Simulation summary

Crystal & Space group & Method & Result \\
\hline
Ti6Sn2Si & #189 & r2SCAN meta-GGA & Ti–Si nearest-neighbor distance 2.49 Å; Ti–Sn nearest-neighbor distance 2.79 Å \\
Pt9AuAl2 & #123 & r2SCAN meta-GGA & Pt–Al nearest-neighbor distance 2.67 Å; NN Pt–Pt separation 2.73 Å; Pt–Au nearest-neighbor distance 2.76 Å \\
Ti3Mn4Ge4 & Immm & r2SCAN meta-GGA & Mn–Ge nearest-neighbor distance 2.39 Å; Ti–Ge nearest-neighbor distance 2.72 Å \\
Fe3NiP8 & #10 & r2SCAN meta-GGA & Fe–P nearest-neighbor distance 2.20 Å; NN P–P separation 2.23 Å; Ni–P nearest-neighbor distance 2.28 Å \\
CuIBr & #14 & r2SCAN+U+rVV10 & Cu–Br nearest-neighbor distance 2.43 Å; Cu–I nearest-neighbor distance 2.53 Å \\
Ti6PdPt & #200 & r2SCAN meta-GGA & NN Ti–Ti separation 2.51 Å; Ti–Pd nearest-neighbor distance 2.82 Å; Ti–Pt nearest-neighbor distance 2.82 Å \\
SrFe2Cl8 & #15 & r2SCAN+U+rVV10 & Fe–Cl nearest-neighbor distance 2.15 Å; Sr–Cl nearest-neighbor distance 2.90 Å \\
AcS & #225 & r2SCAN+rVV10 & Ac–S nearest-neighbor distance 3.04 Å \\
MgMnRh2 & #225 & r2SCAN meta-GGA & Mg–Rh nearest-neighbor distance 2.64 Å; Mn–Rh nearest-neighbor distance 2.64 Å \\
Y2ZnInAl & P21/m & r2SCAN meta-GGA & Zn–Al nearest-neighbor distance 2.54 Å; In–Al nearest-neighbor distance 2.79 Å; Y–Zn nearest-neighbor distance 2.87 Å \\
YHf3N4 & P63/mmc & r2SCAN meta-GGA & Hf–N nearest-neighbor distance 2.22 Å; Y–N nearest-neighbor distance 2.44 Å \\
C16H20O3 & #2 & r2SCAN+rVV10 & H–O nearest-neighbor distance 0.98 Å; C–H nearest-neighbor distance 1.08 Å; C–O nearest-neighbor distance 1.24 Å; NN C–C separation 1.37 Å \\